First-principles data

With DD-RSH-CAM, we obtain for Y on Zn's site in zinc-blende ZnS (F-43m) a distance from the Y atom to its nearest neighbour, S (charge +1) of 2.54 Å, a displacement of the Y atom from the lattice site (charge +1) of 0.11 Å, a distance from the Y atom to its nearest neighbour, S (charge 0) of 2.55 Å, a displacement of the Y atom from the lattice site (charge 0) of 0.38 Å, a distance from the Y atom to its nearest neighbour, S (charge -1) of 2.55 Å and a displacement of the Y atom from the lattice site (charge -1) of 0.22 Å.